compound  symmetry  method  result  experiment
RbNa$_2$H$_2$F  I$\bar{4}$m2  r²SCAN+rVV10  theoretical density 2.41 g/cm3; formation energy ΔE$_{cp}$ relative to the most competing phases 53 meV atom⁻¹; E$_{coh}$ 2.58 eV/atom  -
LiHgBi  F-43m  r²SCAN  theoretical density 8.45 g/cm3; E$_{coh}$ 1.66 eV/atom; electronic DOS g(E$_F$) 0.107 per eV per atom  -
IrTe$_3$  P$\bar{3}$1m  rev-vdW-DF2  theoretical density 8.65 g/cm3; formation energy ΔE$_{cp}$ relative to the most competing phases 52 meV atom⁻¹  IrTe3 (phase not stated): density 9.5 g/cm³ (298 K)
LuCoP  P$\bar{6}$m2  PBE  theoretical density 9.07 g/cm3; E$_{coh}$ 5.26 eV/atom; electronic DOS g(E$_F$) 0.92 per eV per atom  -
BaCoTi$_2$O$_6$  Pmmm  r²SCAN+U  theoretical density 5.14 g/cm3; formation energy ΔE$_{cp}$ relative to the most competing phases 138 meV atom⁻¹  -
CsCl-type lithium auride  Pm$\bar{3}$m  r²SCAN  theoretical density 11.44 g/cm3; formation energy ΔE$_{cp}$ relative to the most competing phases -32 meV atom⁻¹; E$_{coh}$ 3.03 eV/atom; electronic DOS g(E$_F$) 0.22 per eV per atom  -
NaBO$_2$ (sodium metaborate)  Cmc2$_1$  r²SCAN  theoretical density 2.43 g/cm3; formation energy ΔE$_{cp}$ relative to the most competing phases 40 meV atom⁻¹; E$_{coh}$ 5.63 eV/atom  NaBO2 (R-3c): density 2.464 g/cm³ (298 K)
Cs$_2$IrBr$_6$  Fm$\bar{3}$m  r²SCAN  theoretical density 5.02 g/cm3; E$_{coh}$ 3.00 eV/atom  -
LaGaBr  P$\bar{3}$m1  r²SCAN+rVV10  theoretical density 5.47 g/cm3; formation energy ΔE$_{cp}$ relative to the most competing phases -8 meV atom⁻¹; E$_{coh}$ 4.42 eV/atom; electronic DOS g(E$_F$) 0.13 per eV per atom  -
Na$_4$CuAgSb$_2$  C2/m  r²SCAN+rVV10  theoretical density 4.25 g/cm3; formation energy ΔE$_{cp}$ relative to the most competing phases 18 meV atom⁻¹; E$_{coh}$ 2.56 eV/atom  -
Nb6PbBi  Pm-3  r²SCAN  theoretical density 10.54 g/cm3; formation energy ΔE$_{cp}$ relative to the most competing phases 9 meV atom⁻¹; E$_{coh}$ 5.48 eV/atom; electronic DOS g(E$_F$) 0.96 per eV per atom  -
BaSbF  P4/nmm  r²SCAN+rVV10  theoretical density 5.42 g/cm3; formation energy ΔE$_{cp}$ relative to the most competing phases 81 meV atom⁻¹; E$_{coh}$ 4.45 eV/atom; electronic DOS g(E$_F$) 0.19 per eV per atom  -